Calculated properties

compound & case & functional & remark & shortest O–Mo bond length [angstrom] & longest O–Mo bond [angstrom] & length of the O-Ta bond to the adsorbed species [angstrom] \\
\hline
Mo(110), with half a layer of O in threefold hollows (2×1) & surface O atom (bonded to 3 Mo, and to Ta of the adsorbate; 0.4 Å above the adsorbate-free surface's top heavy atom; one of 2 alike) beside reacted Ta(NMe2)5 (split into C8H24N4Ta (on Mo and O) and C2H6N (on Mo)), coverage 0.89 per nm² & r²SCAN+rVV10 & other products may be lower & 2.08 & 2.30 & 2.18 \\